DFT results

At the r2SCAN level, YMgCuIn (F-43m) shows an absorption of a small sphere in water (400 to 700 nm) of 14 μm²/μm³ and an absorption of a small sphere in water (700 to 1350 nm) of 7.1 μm²/μm³. According to r2SCAN, Ag$_{2}$LaO$_{4}$ (#15) has an elastic constant (C46) of -5.2 GPa. At the r2SCAN level, Ca3AgAl3Ge2 (P-62m) shows an absorption of a small sphere in water (400 to 700 nm) of 13 μm²/μm³ and an absorption of a small sphere in water (700 to 1350 nm) of 3.7 μm²/μm³. According to r2SCAN, Na$_{3}$O$_{6}$SbSr$_{2}$ (#12) has a nearest neighbours (Sb–O) of 2.02 Å, a nearest neighbours (Na–O) of 2.33 Å and a nearest neighbours (Sr–O) of 2.48 Å. At the r²SCAN+U level, ZnSc2VO6 (P1) shows an elastic constant (C24) of 20.5 GPa, an elastic constant (C25) of -16.8 GPa, an elastic constant (C26) of 0.4 GPa, an elastic constant (C34) of 6.3 GPa, an elastic constant (C35) of -16.3 GPa and an elastic constant (C36) of -2.4 GPa. According to r2SCAN, AuCu$_{2}$Pd$_{5}$ (#139) has a states at the Fermi level of 0.78 per eV per atom. According to HSE06, Sr$_{2}$GeO$_{4}$ (strontium orthogermanate) (#33) has a theoretical band gap of 5.47 eV. According to r2SCAN, CaAg3Al2 (Cmmm) has a unscreened plasma energy of free electrons of 5.52 eV, a least unscreened plasma energy over polarisations of 4.99 eV, a lowest plasmon of 10.27 eV, a plasmonic quality −ε1/ε2 at 633 nm of 0.48, a sunlight absorbed by an opaque piece of 32 % and a daylight through a 10 nm film of 36 %.